DFT results

With mBEEF, we obtain for Tl2CSe2S in Cc (remark: doubtful: it includes the strain energy of another functional's geometry) a mixing energy relative to Tl2CS3 and Tl2CSe3 in the C2/c structure of -4.448 meV/atom.